formula & system & functional & remark & reverse activation barrier from the separately adsorbed products [eV] \\
\hline
SiH$_3$Cl* dissociation into SiH$_3$* and Cl* on Si-terminated TaSi$_2$(10-12) with 7.9 preadsorbed Br atoms per nm² & slab area 1.53 × 10⁻¹⁴ cm² per cell & r²SCAN+rVV10//rev-vdW-DF2 & the same calculation in rev-vdW-DF2 missed its lab check on clean surfaces' barriers; the surface itself rearranges; the layer rearranges into a lower form than its reference; an adsorbed state may be short-lived; the layer has a lower arrangement that the search missed; the layer rearranges into a higher form than its reference, and a lower one may exist; may include a further rebuilding of the surface & 0.85 \\
surface reaction HCOOH(ads) → HCO(ads) + OH(ads) on CO-covered Ru(0001) (5.9 CO per nm²) & slab area 1.02 × 10⁻¹⁴ cm² per cell & r²SCAN+rVV10//rev-vdW-DF2 & the same calculation in rev-vdW-DF2 missed its lab check on clean surfaces' barriers; an adsorbed state may be short-lived & 0.90 \\
reaction H2O* + O* → 2 OH* on Ru/Si-terminated CsCl-type RuSi(110) precovered with 14.4 Si per nm² & slab area 0.97 × 10⁻¹⁴ cm² per cell & rev-vdW-DF2 & this method missed its lab check on clean surfaces' barriers; the surface itself rearranges; an adsorbed state may be short-lived & 0.67 \\
the reaction Si2H6* → SiH3SiH2* + H* on Si-terminated tetragonal MoSi2(112) precovered with 16.9 F per nm² & 1.24 nm² cell & rev-vdW-DF2 & this method missed its lab check on clean surfaces' barriers; the surface itself rearranges; the layer rearranges into a higher form than its reference, and a lower one may exist; the layer has a lower arrangement that the search missed; may include a further rebuilding of the surface & 0.69 \\